Calculated properties

r2SCAN gives vacancy-assisted diffusion of substitutional Mo on Ti sites in alpha-titanium (P6_3/mmc) (path: the lowest for long-range travel) (remark: a rival form or path lies close; the same calculation in PBEsol missed its lab check) a migration volume ΔV_m = ∂E_m/∂P of -1.7 Å^3, a dE_m/dε for in-plane biaxial strain, (001) plane (ε > 0 in tension) of 52 meV/%, a minimum strain derivative of the migration barrier over orientations, uniaxial stress along [100] (tensile strain positive) of 11 meV/% and a (∂E_m/∂ε)_max over orientations, uniaxial stress along [100], tension positive of 27 meV/%. PBE0-D3(BJ) on r2SCAN+rVV10 geometries predicts that the reaction Si-N + NH3 → Si-NH2 + H-N of one molecule with one Si-N bond in hydrogenated amorphous silicon nitride (SiN:H) with 20% H (modelled as Si44N62H26) (at one 1.71 Å bond picked as typical, with the attacked Si bonded to 4 N, and the leaving N to 3 Si at angles of 111° and 131° to the bond) (remark: the glass is a bond-switching model) has a theoretical HOMO–LUMO gap at Γ of the initial molecule-free cell of 6.01 eV and a theoretical Γ–Γ gap of the periodic cell at the reactant-complex geometry of 6.09 eV. rev-vdW-DF2 predicts that subsurface interstitial P under the Si-terminated MnP-type RhSi(011) surface (axes b < a < c, 1.3 P atoms/nm², most stable site 2.15 to 4.3 Å deep) (remark: this method missed its lab check on pure metals; a whole plane shifted sideways, so it may depend on the slab's size; metastable, as a structure with a displaced host atom lies lower) has an absorption energy of P relative to PH3(g) − 3/2 H2(g) (negative = exothermic) of 2.06 eV and an energy relative to adsorbed P of 3.00 eV. transition-state theory on optB88-vdW//r2SCAN+rVV10 predicts that tricarbonyl(trimethylenemethane)ruthenium adsorbed on a full inhibitor layer of benzaldehyde (bound by benzaldehyde → C7H5O* + ½ H2; 2.5 per nm²) on bare Ru(0001) slab (1.57 nm² cell, gas at 10 Pa) (remark: not checked against measurements; with estimated vibrations) has a log10(θ) at adsorption-desorption equilibrium for the intact molecule, 250 °C, reactions ignored of -6.2. r2SCAN+rVV10 gives the reaction C6H6N* + H* → aniline at a full inhibitor layer of aniline (bound by aniline + OH* → C6H6N* + H2O; 4.2 per nm²) on amorphous HfO2 film surface with an areal OH density of 6.7/nm² (1.19 nm² cell) (remark: this method missed its lab check on layers' densities and losses; one patch of a glass that a learned potential made) a reaction energy excluding product desorption of -0.38 eV. scalar-relativistic Hartree-Fock predicts that the As–Tl pair (neutral atoms, isolated) (lowest electronic state found, relative to the separate atoms) (remark: not checked against measurements) has an interatomic potential energy U(r) at r = 0.35 Å of 9208.2 eV, an interatomic potential energy U(r) at r = 0.4 Å of 6355.2 eV, an interatomic potential energy U(r) at r = 0.45 Å of 4495.1 eV, an interatomic potential energy U(r) at r = 0.5 Å of 3206.4 eV, an interatomic potential energy U(r) at r = 0.6 Å of 1700.6 eV and an interatomic potential energy U(r) at r = 0.7 Å of 977.3 eV. ωB97M-V//ωB97X-D3(BJ) gives bond cleavage in gaseous WHCl⁻ yielding WH⁻ and a neutral Cl atom (remark: not checked against measurements) a dissociation energy (T = 0 K) of 4.81 eV. ωB97M-V/C-PCM//B3LYP-D4 predicts that the cleavage of the Ga–O bond by H2O2 (O–O bond retained) in water for the Ga(OH)2(H2O)-OGa(OH)2(H2O) cluster model of Ga2O3 (3 further explicit waters, etchant at 1 mol/L, a path on which the metal first binds the new group) (remark: this method missed its lab check; the metal has fewer neighbors than in many solids, so may react far more easily than its film; the metal may hold too few waters; ωB97M-V's barriers on metals are below measured ones; forms with a further bridge, which can be much lower, were left out) has a ΔG‡(25 °C, largest rise from reactants or any earlier minimum) of 31.7 kJ mol⁻¹ and a log10 of the Eyring rate constant per bond (s⁻¹) at 25 °C and 1 M etchant of 7.2. RPBE//rev-vdW-DF2 predicts that the fragmentation of surface-bound SiClN(C(CH3)(NCH(CH3)2))(CH(CH3)2) into the adsorbates N,N'-diisopropylacetamidinate and SiCl on the cobalt/silicon-terminated (100) face of CoSi (iPr-amd: N,N'-diisopropylacetamidinate) (remark: not checked against measurements) has a reaction energy with each species adsorbed separately of -0.43 eV. r2SCAN+rVV10 on rev-vdW-DF2 geometries gives an ordered monolayer of the carboxylic acid C13H10O2 (R-COOH → RCOO* + H*, R = biphenyl-4-yl, H* on a surface anion) on bare (001) surface of the monoclinic polymorph of WO3 (remark: this kind of calculation missed its lab check; at one density or more, protons moved, so the layer isn't quite the equation's product) a grafting density σ with the lower energy per molecule (tested at 1.84 and 3.69) of 3.69 molecules/nm². RPBE on rescaled r2SCAN geometries gives a free-standing 1.84 nm thick (010) film of NiSi (Pnma) (11 atomic layers, with 3.5 H atoms/nm² adsorbed in an ordered layer on the top face) (remark: not checked against measurements) a [E(slab + n H) − E(slab) − (n/2) E(H2)]/n without ZPE of -0.37 eV. rev-vdW-DF2 gives loss of one Br atom from adsorbed SiH2Br2 to the surface, forming SiH2Br* and Br*, on Si-terminated TaSi2(10-12) (remark: it probably has a faster way to split) a Br–Si distance in the transition state, breaking bond of 2.77 Å, a magnitude of the imaginary frequency at the transition state in the rigid-slab approximation of 106 cm^-1, a net Bader charge of the adsorbate at the transition state of -0.90 e and a ΔZPE‡ (forward) of -0.02 eV. r2SCAN+rVV10 predicts that the band of the rock of SiH2 bonded to C and Si (mixed with the motion of the slab's own bonds; one mode per cell) at the reacting site after the step SiH3CH3(g) → SiH2CH3* + H* (at an adatom and the nearest rest atom (bare Si and bare Si)) on clean Si(111)-2×2 with adatoms (1.5 nm² cell) (remark: not checked against measurements; this method's intensities are noisy on Si and Ge, and weak ones by twofold or more; the product may have lower forms) has an IR intensity per cell with the field normal to the surface of 0.0 km/mol. ωB97M-V//ωB97X-D3(BJ) gives gaseous YMe(OH) (name: hydroxo(methyl)yttrium) (remark: not checked against measurements) an adiabatic ionization energy (AIE) of 5.62 eV. r2SCAN-D4//ωB97X-D3(BJ) predicts that gaseous MnI(CO)4 (name: tetracarbonyliodomanganese) (remark: not checked against measurements; a ground state's spin is unsure) has an adiabatic ionization energy (AIE) of 9.23 eV. HSE06 on r2SCAN+rVV10 geometries predicts that Sc in place of Al paired with a vacancy of N at the 180° domain wall on (11-20) in wurtzite AlN (the armchair inversion boundary, charge +1, defect at (0.333, 0.667, 0) and (-0.333, 0.333, 0) of the non-polar parent's cell, one defect per 107 Å² of wall, wall moving held flat) (remark: not checked against measurements) has an energy barrier for moving the defect-free domain wall over the same wall area of 2.017 eV.